Calculated properties

monoclinic AgAu2TeSe3I (Cm), +3% uniaxial strain along [001] / r²SCAN+SOC / energy relative to the unstrained cell: 0.547 meV/atom / uniaxial stress, positive in tension: 0.213 GPa
GaAlB2Sb4 (Pmm2), +1% biaxial strain in the (001) plane / DFT-PBEsol / energy relative to the unstrained cell: 1.502 meV/atom / mean in-plane stress, positive in tension: 1.107 GPa
trigonal Mg2Zn2SSe3 (P3m1), +2% uniaxial strain along [11-20], other dimensions held / SevenNet-0 (machine-learned potential) / energy relative to the unstrained cell: 2.306 meV/atom / uniaxial stress, positive in tension: 1.491 GPa
Te2Se (P63mc), +1% uniaxial strain along [1-100] / DFT (LDA) / energy relative to the unstrained cell: 0.446 meV/atom / uniaxial stress, positive in tension: 0.495 GPa
tetragonal beryllium telluride (P4_2/mnm), +2% uniaxial strain along [110] / DFT-r2SCAN / energy relative to the unstrained cell: 1.768 meV/atom / uniaxial stress, positive in tension: 1.212 GPa
CoPt4Ni (P4/mmm), +2.25% uniaxial strain along [100], other dimensions held / EAM (force field) / energy relative to the unstrained cell: 7.399 meV/atom / uniaxial stress, positive in tension: 7.566 GPa
orthorhombic lead monoxide (Imm2), +1.6% biaxial strain in the (001) plane, other dimensions held / DFT-PBEsol / energy relative to the unstrained cell: 3.478 meV/atom / mean in-plane stress, positive in tension: 1.845 GPa
tetragonal Ti8Mo2NiPt (I4/mmm), -1.5% biaxial strain in the (100) plane / EAM (force field) / energy relative to the unstrained cell: 5.820 meV/atom / mean in-plane stress, positive in tension: -3.905 GPa